DFT results

crystal, system, theory, remark, isotropic hyperfine parameter a for ²⁷Al [MHz], ²⁷Al anisotropic hyperfine constant b (A∥ = a + 2b) [MHz]
alpha-Al2O3, "Pd(Al), charge 0, spin 1/2, about C1 symmetry, nucleus: Al with 6 O at 1.85 to 1.98 Å, 2.81 Å from the atom with the most spin", DD-PBE0 on HSE06 geometries, the isotropic part lacks core polarization, -5.10, 0.62
AlN, "nearest-neighbor Si(Al)–Li(Al) pair, charge 0, spin 1/2, about C1 symmetry, nucleus: Al with 4 N at 1.87 to 1.91 Å, 1.89 Å from the atom with the most spin, the higher in isotropic coupling's size of 2 such", PBEsol on HSE06 geometries, the isotropic part lacks core polarization, -18.9, 0.70